We ran HSE06+D3(BJ) on a neutral Ti-site vacancy (VTi) in titanium(II) telluride (TiTe) in P4/nmm, no. 129 (32-atom cell, Te-rich) (remark: doubtful: it includes the strain energy of another functional's geometry) and found that its E_form is -0.23 eV.
We ran r2SCAN+SOC on a neutral Xe interstitial defect (Xe_i) in Ca2Y3S6 in C2/m, no. 12 (33-atom cell, from the pure elements) (remark: doubtful: it includes the strain energy of another functional's geometry) and found that its E_form is 3.93 eV.
When neutral antisite Zn on the Cd sublattice (ZnCd) (site 2 of 2) in MgCd2ZnS4 in I-4, no. 82 (32-atom cell, from the pure elements) is calculated with N12, the E_form is -0.26 eV.
We ran PBEsol on neutral antisite Ga on the Mn sublattice (GaMn) in MnCo4Ga3 in Pmmm, no. 47 (32-atom cell, from the pure elements) and found that its E_form is -0.71 eV.
We ran HSE06 on the neutral Au self-interstitial (Au_i) in La2AuGe in P4/mmm, no. 123 (32-atom cell, from the pure elements) (remark: doubtful: it includes the strain energy of another functional's geometry) and found that its E_form is 0.63 eV.
We ran r2SCAN on neutral antisite In on the Au sublattice (InAu) in AuCu2In in I-4m2, no. 119 (36-atom cell, from the pure elements) and found that its E_form is 0.79 eV.
When a neutral O interstitial in Ba2ScFeO6 in Fm-3m (40-atom cell, from the pure elements) is calculated with r2SCAN (remark: not the ground state), the E_form is 1.98 eV.
When a neutral O-site vacancy (v_O) (site 1 of 3) in Hf3VO8 in C2/m, no. 12 (36-atom cell, from the pure elements) is calculated with PBEsol, the E_form is 5.15 eV.
When neutral antisite Mg on the In sublattice (MgIn) (site 1 of 2) in MgIn2HfO6 in R3, no. 146 (40-atom cell, from the pure elements) is calculated with PBEsol, the E_form is -0.22 eV.
When a neutral N interstitial defect (N_i) in MgCo in Fd-3m, no. 227 (24-atom cell, Mg-rich) is calculated with SevenNet-0 (machine-learned potential), the E_form is -0.92 eV.
We ran PBEsol on a neutral Ti-site vacancy (VTi) in Ti2RuPt5 in Pbam, no. 55 (32-atom cell, from the pure elements) and found that its E_form is 4.18 eV.
When a neutral O-site vacancy (VO) (site 4 of 6) in CsAuI4O12 in C2, no. 5 (36-atom cell, from the pure elements) is calculated with LDA (remark: doubtful: it includes the strain energy of another functional's geometry), the E_form is 1.13 eV.
We ran r2SCAN on a neutral As vacancy (site 2 of 7) in In3Al5PAs7 in Pm (32-atom cell, from the pure elements) and found that its E_form is 3.63 eV.
When neutral antisite Sn on the Ca sublattice (SnCa) in CaCuSn in Pnma, no. 62 (24-atom cell, from the pure elements) is calculated with PET-OMat-S (machine-learned potential), the E_form is 1.81 eV.
We ran r2SCAN on a neutral Si vacancy (site 3 of 5) in Zr2Ti6Si7Ge in Cm (32-atom cell, from the pure elements) and found that its E_form is 2.75 eV.
When neutral antisite Cu on the Ga sublattice (CuGa) in Cu2GaAlO4 in Pmma, no. 51 (32-atom cell, from the pure elements) is calculated with BEEF-vdW (remark: doubtful: it includes the strain energy of another functional's geometry), the E_form is 3.29 eV.
When a neutral Mo interstitial in WMoSe4 in P-6m2 (24-atom cell, from the pure elements) is calculated with r2SCAN+rVV10, the E_form is 4.04 eV.
When neutral antisite Ga on the La sublattice (GaLa) (8-fold site) in La3YGa4 in P4/mmm, no. 123 (32-atom cell, from the pure elements) is calculated with PET-OMat-S (machine-learned potential), the E_form is 0.93 eV.
We ran vdW-DF3-opt1 on a neutral Pd-site vacancy (VPd) in Li2PdSb in F-43m, no. 216 (32-atom cell, from the pure elements) (remark: doubtful: it includes the strain energy of another functional's geometry) and found that its E_form is 1.38 eV.
When a neutral Nb-on-Pt antisite (next to 3 Nb and 9 Pt) in NbPt7 in C2/m (32-atom cell, Pt-rich) is calculated with optB88-vdW (remark: doubtful: it includes the strain energy of another functional's geometry), the E_form is 2.29 eV.
When neutral antisite P on the N sublattice (PN) in Ga4NP3 in P3m1, no. 156 (32-atom cell, from the pure elements) is calculated with PBEsol, the E_form is -0.98 eV.
We ran r2SCAN on a neutral Cu-site vacancy (VCu) in cupric selenate (CuSeO4) in C2/c, no. 15 (36-atom cell, from the pure elements) and found that its E_form is 4.22 eV.
When a neutral Cr-site vacancy (VCr) in Ta5Cr in Cmmm, no. 65 (24-atom cell, Ta-rich) is calculated with r2SCAN, the E_form is 2.83 eV.
We ran r2SCAN+rVV10 on neutral antisite Cu on the Ru sublattice (CuRu) in Sc4RuCu2Zn in R-3m, no. 166 (32-atom cell, from the pure elements) and found that its E_form is 0.82 eV.